Computed values

Q: What does r2SCAN on HSE06 geometries give for P on In's site next to Si on In's site in zinc-blende InP (space group F-43m) (charge +2, spin 1/2, about Cs symmetry, nucleus: P with 3 P at 2.24 to 2.25 Å, part of the defect, 2.8 Å from the atom with the most spin)?
A: The net spin on the atom (in its Voronoi cell) is 0.215 electrons.

Task: estimate the r2SCAN on HSE06 geometries result for a substitutional Mn impurity at the Y site in cubic yttrium oxide (space group Ia3̄) (charge +1, spin 3/2, on the Y site with 6 O at a mean 2.28 Å, about S6 symmetry, nucleus: Y with 6 O at 2.24 to 2.37 Å, 3.44 Å from the atom with the most spin, mean of 6 alike).
Answer: net spin on the atom (in its Voronoi cell) 0.003 electrons

Q: What does PBEsol on HSE06 geometries give for an Y–vacancy defect pair (Y_Al–Vac_N) in w-aluminum nitride (charge -2, spin 1/2, about Cs symmetry, nucleus: Y with 4 N at 2.22 to 2.90 Å, part of the defect and with the most spin)?
A: The net spin on the atom (in its Voronoi cell) is 0.239 electrons.

Task: estimate the hybrid DFT (HSE06) result for a Ga–In defect pair (Ga_Sn–In_Sn) in rutile tin dioxide (space group P4₂/mnm) (charge -1, spin 1/2, about Cs symmetry, nucleus: Sn with 6 O at 2.06 to 2.08 Å, 4.79 Å from the atom with the most spin, mean of 2 alike).
Answer: net spin on the atom (in its Voronoi cell) 0.000 electrons

Q: What does PBEsol on HSE06 geometries give for a F–Y defect pair (F_O–Y_Hf) in hafnium silicate (HfSiO₄) (space group I4₁/amd) (charge -1, spin 1/2, about Cs symmetry, nucleus: Si with 3 O at 1.63 to 1.64 Å and 1 F at 1.95 Å, with the most spin) (remark: this charge is never the stable one)?
A: The net spin on the atom (in its Voronoi cell) is 0.378 electrons.

Q: What does PBEsol on HSE06 geometries give for a Sb–Te defect pair (Sb_Si–Te_Si) in silicon-I (charge 0, spin 1/2, about C3v symmetry, nucleus: Si with 3 Si at 2.33 to 2.34 Å and 1 Te at 2.57 Å, with the most spin, mean of 3 alike) (remark: the cell is far too small for this state)?
A: The net spin on the atom (in its Voronoi cell) is 0.071 electrons.

Q: What does DD-PBE0 on HSE06 geometries give for a Si–Ti defect pair (Si_Ga–Ti_Ga) in beta-gallium oxide (charge +1, spin 1/2, on the Ga site with 4 O at a mean 1.84 Å and the Ga site with 6 O at a mean 2.00 Å, about Cs symmetry, nucleus: Ti with 6 O at 1.96 to 2.14 Å, part of the defect and with the most spin)?
A: The net spin on the atom (in its Voronoi cell) is 0.901 electrons.

Q: What does DD-PBE0 on HSE06 geometries give for a La–Ta defect pair (La_Zr–Ta_Hf) in ordered Hf₀.₅Zr₀.₅O₂ (space group Pc) (polar orthorhombic phase, Hf and Zr in alternate (001) planes, charge +1, spin 1/2, about C1 symmetry, nucleus: Ta with 7 O at 1.93 to 2.24 Å, part of the defect, 5.12 Å from the atom with the most spin) (remark: a lower, rearranged state exists)?
A: The net spin on the atom (in its Voronoi cell) is 0.000 electrons.

Task: estimate the hybrid DFT (HSE06) result for F on O's site next to Si on La's site in hexagonal La2O3 (space group P-3m1) (charge +1, spin 1/2, on the O site with 6 La at a mean 2.73 Å, about C1 symmetry, nucleus: La with 7 O at 2.32 to 2.88 Å, 3.76 Å from the atom with the most spin) (remark: this charge is never the stable one; the cell is far too small for this state).
Answer: net spin on the atom (in its Voronoi cell) 0.115 electrons, net s spin on the atom (in its PAW sphere) 0.002 electrons, net p spin on the atom (in its PAW sphere) 0.004 electrons, net d spin on the atom (in its PAW sphere) 0.049 electrons and net f spin on the atom (in its PAW sphere) 0.008 electrons

Q: What does DD-PBE0 on HSE06 geometries give for a Si–vacancy defect pair (Si_Ga–Vac_P) in zincblende gallium phosphide (space group F4̄3m) (charge -1, spin 1/2, about C1 symmetry, nucleus: P with 4 Ga at 2.35 to 2.41 Å, 2.41 Å from the atom with the most spin) (remark: a lower, rearranged state exists)?
A: The net spin on the atom (in its Voronoi cell) is 0.070 electrons.

Task: estimate the PBEsol on HSE06 geometries result for a Mn–Be defect pair (Mn_Ga–Beᵢ) in wurtzite gallium nitride (charge +2, spin 2, about Cs symmetry, nucleus: Ga with 4 N at 1.92 to 1.95 Å, 3.24 Å from the atom with the most spin, mean of 2 alike).
Answer: net spin on the atom (in its Voronoi cell) 0.016 electrons

Task: estimate the PBEsol on HSE06 geometries result for a pair made of a substitutional Cl impurity at the C site and a substitutional vanadium impurity at the Si site in 4H-silicon carbide (4H polytype, charge 0, spin 1, on the quasi-cubic site of C and the quasi-cubic site of Si, about Cs symmetry, nucleus: Si with 4 C at 1.84 to 1.90 Å, 3.17 Å from the atom with the most spin, mean of 2 alike).
Answer: net spin on the atom (in its Voronoi cell) 0.010 electrons

Q: What does DD-PBE0 on HSE06 geometries give for a Sn–vacancy defect pair (Sn_Ga–Vac_Ga) in zincblende gallium arsenide (space group F4̄3m) (charge 0, spin 1, about Cs symmetry, nucleus: Sn with 4 As at 2.58 to 2.61 Å, part of the defect, 5.93 Å from the atom with the most spin) (remark: probably depends on the cell's size)?
A: The net spin on the atom (in its Voronoi cell) is 0.008 electrons.

Task: estimate the PBEsol on HSE06 geometries result for F on O's site next to a vacancy of O in HfO2 (space group Pca21) (charge 0, spin 1/2, on the O site with 3 Hf at a mean 2.10 Å and the O site with 4 Hf at a mean 2.18 Å, about C1 symmetry, nucleus: F with 3 Hf at 2.13 to 2.33 Å, part of the defect, 2.33 Å from the atom with the most spin) (remark: the electron may be partly the host's own).
Answer: net spin on the atom (in its Voronoi cell) 0.050 electrons

Q: What does hybrid DFT (HSE06) give for interstitial H in diamond-cubic Ge (space group Fd-3m) (at the measured lattice, charge 0, spin 1/2, about D3d symmetry, nucleus: Ge with 4 Ge at 2.43 to 2.45 Å, 5.92 Å from the atom with the most spin, mean of 6 alike) (remark: this charge is never the stable one; probably depends on the cell's size)?
A: The net spin on the atom (in its Voronoi cell) is 0.014 electrons, the net s spin on the atom (in its PAW sphere) is 0.005 electrons and the net p spin on the atom (in its PAW sphere) is 0.004 electrons.

Task: estimate the PBEsol on HSE06 geometries result for a substitutional Ni impurity at the Ti site in rutile titanium dioxide (space group P4₂/mnm) (charge +2, spin 1, about Cs symmetry, nucleus: Ni with 6 O at 1.85 to 1.87 Å, part of the defect, 1.86 Å from the atom with the most spin) (remark: a lower, rearranged state exists; the ground state is unsure; not a gapped ground state in this method).
Answer: net spin on the atom (in its Voronoi cell) 0.131 electrons